Calculated properties

ordered Sn₀.₅Ge₀.₅F₂ (C2); rev-vdW-DF2; heat of formation -2.26 eV per atom
Pt₃TeTh₂ (P4mm); r²SCAN; heat of formation -1.20 eV per atom